DFT results

Formula & Space group & System & Theory & Remark & Result & measured \\
\hline
NaBO2 & C2/c & on the lattice of AgBO2 & HSE06+BSE & - & Eb (lowest direct exciton) 1.446 eV; refractive index n at 589 nm with electron-hole interaction 1.538 & unstrained NaBO2 (R-3c): refractive index = 1.57 (at 589 nm, middle principal value) \\
NbLaBa2O6 & I4/m & +0.8% [100] uniaxial strain & HSE & - & wavenumber of the lowest-lying optical phonon at the Brillouin zone centre (negative if imaginary) -61.79 1/cm & - \\
Ca2Sr6N4Se & R3m & (0001) plane strained biaxially by +0.8% & r²SCAN & - & E_strain 0.816 meV atom⁻¹; mean in-plane normal stress in the tension-positive convention 0.602 GPa & - \\
Ga2CuIr2FeTi2 & P-4m2 & - & HSE & - & calculated VBM–CBM gap 0.00 eV & - \\
Pb2GeSi7 & Imm2 & - & GGA-PBEsol & - & ΔHf 0.24 eV/atom & - \\
Pd3Ca2 & Immm & - & r²SCAN & - & electron-phonon coupling strength λ 0.138; electron MFP at 300 K 22.35 nm & - \\
Ni3Sc2Y & P4/mmm & - & LDA & - & electronic density of states near the Fermi level (within about 0.2 eV) 0.678 states/eV per atom & - \\
GaNiAs & F-43m & - & r²SCAN & - & resistivity ρ at 300 K 17.0 μΩ·cm & - \\
InRbS2 & R-3m & - & AM05 & - & ΔHf -1.00 eV/atom & - \\
stannite SnHgCu2Te4 & - & (001) plane strained biaxially by +0.75% & LDA & - & cell volume per atom 28.6 Å^3/atom & - \\
Al4GaN2As3 & I-4m2 & - & GGA-PBEsol & without LO-TO splitting & highest-frequency Γ mode without LO–TO splitting 531 1/cm & - \\
InAu2Y3 & P4/mmm & (100) plane strained biaxially by -1% & r²SCAN+SOC & - & cell volume per atom 23.9 Å^3/atom & - \\
Ba2ScAlO5 & Imma & - & SCAN+rVV10 & doubtful & hole effective mass mh* harmonically averaged over directions 0.914 m₀ & - \\
Al2In3P3Sb2 & R3m & shear strain of +1.5% between the [11-20] and [0001] directions & SevenNet-0 (machine-learned potential) & - & E_strain 0.294 meV atom⁻¹; shear stress σs 0.218 GPa & - \\
SrTa2O6 (strontium metatantalate) & P-31m & - & HSE & - & calculated VBM–CBM gap 5.98 eV & SrTa2O6 (orthorhombic, Pnma): band gap = 4.4 eV \\
ZnYCsSe3 & Cmcm & - & LDA & doubtful: it includes the strain energy of another functional's geometry & ΔHf -1.42 eV/atom & - \\
ZnCa2O3 & Cc & - & GGA-PBEsol & - & cell volume per atom 15.1 Å^3/atom & - \\
Nb2MgS6 & C2/m & using the MgV2S6 cell parameters & HSE & - & calculated VBM–CBM gap 1.84 eV & - \\
TiHf2CN2 & I4mm & on the lattice of TiNb2CN2 & r²SCAN & - & mean nearest-neighbour distance 2.145 Å; ⟨dNN⟩ (Hf site, 6-fold coordination) 2.203 Å & - \\
InLaS2 & R-3m & - & PET-MAD-S 1.6 (machine-learned potential) & - & cell volume per atom 33.8 Å^3/atom & - \\
HfSi2C3 & P3m1 & - & GGA-PBEsol & - & electron effective mass 1.75 m₀ & - \\
InGa3Te3Se & P3m1 & +1.5% biaxial strain in the (0001) plane & rVV10 & - & cell volume per atom 32.1 Å^3/atom & - \\
Zr5SiN8 & R-3m & - & HSE & - & highest phonon frequency at q = 0 for the cell used in the calculation 836.3 1/cm & - \\
Ir2VTaO8 & Immm & (001) plane strained biaxially by -0.5% & optB88-vdW & - & magnetic moment 0.08 μB per atom & - \\